DFT results

| crystal | symmetry | functional | remark | result |
|---|---|---|---|---|
| SrTeF6 | C2/m | DFT-r2SCAN | - | density of states effective mass for electrons 3.8 m_0; effective DOS N_c (T = 300 K) 1.8e+20 cm^-3; energy separation to the next conduction band 0.33 eV; hole effective mass m_p* 2.1 m_0; hole density-of-states effective mass 3.4 m_0; valence band effective density of states N_v at 300 K 1.6e+20 cm^-3 |
| Ag2HgSiTeSe3 | Cm | r²SCAN+rVV10 | - | mean Ag Bader volume 23.1 Å3; mean Hg Bader volume 27.4 Å3; mean Si Bader volume 10.6 Å3; mean Te Bader volume 35.9 Å3; mean Se Bader volume 30.3 Å3 |
| Li4TcH6 (lithium technetium hydride) | C2/c | r²SCAN shifted to the HSE06 gap | - | zero-frequency electronic refractive index 2.19; high-frequency relative permittivity 4.78; refractive index n (λ = 589 nm) 1.90; birefringence in the long-wavelength limit 0.227; optical anisotropy Δn (589 nm) 0.330; photon energy at which the direct absorption coefficient reaches 1 μm⁻¹ 1.64 eV |
| FeIn2Te4 | I-42m | r²SCAN+rVV10 | - | energy separation to the next valence band of the same spin 0.27 eV |
| Ti6TaAl5 | Cmmm | DFT-r2SCAN | - | N(E_F) 0.79 per eV per atom |
| Sc2Ru5InSi2 (scandium ruthenium indium silicide) | P4/mbm | DFT-r2SCAN | - | number of 3d electrons per scandium atom in filled states 1.7; E_F-referenced center of mass of the occupied Sc 3d partial DOS -1.96 eV; number of 4d electrons per ruthenium atom in filled states 7.6; E_F-referenced center of mass of the occupied Ru 4d partial DOS -2.16 eV; number of 5s electrons per indium atom in filled states 1.0; E_F-referenced center of mass of the occupied In 5s partial DOS -6.25 eV |
| K3Y3MnS8 (potassium yttrium manganese sulfide) | R-3m | r²SCAN+rVV10 | - | average volume per atom 25.9 A^3/atom |
| Rb3LiMg2Cl8 | P-3m1 | r²SCAN+rVV10 | - | hole effective mass in the ab plane 2.0 m_0 |
| AcNiSbH | P3m1 | DFT-r2SCAN | - | Sb-site V_zz -1.41 ×10²¹ V/m²; electric field gradient asymmetry η at the antimony nucleus 0.00; Sb quadrupolar coupling constant C_Q (absolute value) 18.6 MHz; position of the highest-frequency peak in the antimony NQR spectrum 5.57 MHz; H-site V_zz 0.55 ×10²¹ V/m²; electric field gradient asymmetry η at the hydrogen nucleus 0.00 |
| C10H20MgO12 | P-1 | r²SCAN+rVV10 | - | number of 1s electrons per hydrogen atom in filled states 0.5; centroid of the occupied H 1s PDOS (E_VBM = 0) -7.21 eV; number of 2p electrons per carbon atom in filled states 2.5; centroid of the occupied C 2p PDOS (E_VBM = 0) -5.67 eV; number of 2p electrons per oxygen atom in filled states 4.8; centroid of the occupied O 2p PDOS (E_VBM = 0) -4.92 eV |
| Na3OBr | Pm-3m | DFT-r2SCAN | - | average electron effective mass 0.34 m_0 |
| Mg4BiSbN | Cmcm | DFT-r2SCAN | - | unscreened Drude plasma frequency ħω_p 3.07 eV; minimum Drude plasma frequency over polarization directions 2.66 eV; energy of the lowest-lying plasmon 14.04 eV; solar absorptivity of the opaque material 59 %; luminous transmittance of a 10 nm thick film 60 %; energy width ΔE of the hyperbolic window 0.00 eV |
| Ca-Cu-Al compound Ca3Cu2Al3 | Pnma | DFT-r2SCAN | - | Cu-site V_zz -0.87 ×10²¹ V/m²; electric field gradient asymmetry η at the copper nucleus 0.99; Cu quadrupolar coupling constant C_Q (absolute value) 4.61 MHz; position of the highest-frequency peak in the copper NQR spectrum 2.66 MHz |
| Ni5InSi (nickel indium silicide) | P4/mmm | DFT-r2SCAN | - | nearest-neighbour Ni–Si distance 2.26 Å; nearest-neighbour Ni–In distance 2.62 Å |
| BaAcAlTe4 | P21/m | r²SCAN+rVV10 | - | Ba-site V_zz -4.18 ×10²¹ V/m²; electric field gradient asymmetry η at the barium nucleus 0.13; Ba quadrupolar coupling constant C_Q (absolute value) 23.9 MHz; position of the highest-frequency peak in the barium NQR spectrum 12.0 MHz; Al-site V_zz -0.35 ×10²¹ V/m²; electric field gradient asymmetry η at the aluminum nucleus 0.18 |
| BaRu(BO3)2 | R-3 | DFT-r2SCAN | - | hole effective mass in the ab plane 1.9 m_0 |
| Gd-Mn-Al compound GdMn4Al8 | I4/mmm | DFT-r2SCAN | - | shear modulus 78.5 GPa; E-modulus 186 GPa; Poisson ratio 0.18; volumetric mass density 4.82 g cm⁻³; B 97.6 GPa; Ranganathan–Ostoja-Starzewski anisotropy index 0.14 |
| La3Ni2PdSn3 | P-62m | DFT-r2SCAN | - | La-site V_zz 5.75 ×10²¹ V/m²; electric field gradient asymmetry η at the lanthanum nucleus 0.49; La quadrupolar coupling constant C_Q (absolute value) 28.7 MHz; position of the highest-frequency peak in the lanthanum NQR spectrum 5.98 MHz; Ni-site V_zz 7.69 ×10²¹ V/m²; electric field gradient asymmetry η at the nickel nucleus 0.00 |
| Ta-Co-Zn compound TaCoZn | Cmcm | DFT-r2SCAN | - | N(E_F) 0.58 per eV per atom |
| Mn-Fe-Al compound MnFeAl2 | Cmmm | DFT-r2SCAN | metallic, and in good metals electrons carry most of the heat | Pugh's ratio B/G 1.49; longitudinal sound velocity 6.65 km s⁻¹; transverse sound velocity 3.96 km s⁻¹; average sound velocity 4.39 km s⁻¹; Debye temperature (Θ_D) 550 K; κ_min 1.4 W/mK |
| Ba-Sr-Ca compound Ba9Sr2Ca | P4/mmm | DFT-r2SCAN | - | magnetization M 0.05 μB/atom |
| CaAl3 | P63/mmc | DFT-r2SCAN | - | unscreened Drude plasma frequency ħω_p 4.20 eV; minimum Drude plasma frequency over polarization directions 4.08 eV; energy of the lowest-lying plasmon 13.65 eV; plasmonic quality factor −ε_1/ε_2 at 633 nm 0.42; solar absorptivity of the opaque material 28 %; luminous transmittance of a 10 nm thick film 17 % |
| Hg2CdTeSe2 | Cmc21 | r²SCAN+rVV10 | - | number of 5p electrons per tellurium atom in filled states 5.0; E_F-referenced center of mass of the occupied Te 5p partial DOS -2.09 eV; number of 4p electrons per selenium atom in filled states 5.0; E_F-referenced center of mass of the occupied Se 4p partial DOS -2.51 eV |
| Sn(AsO4)F | Pnma | DFT-r2SCAN | - | electron effective mass along the b axis 0.31 m_0; electron effective mass m_e* along the c direction 0.43 m_0; effective electron mass in the a direction 0.44 m_0 |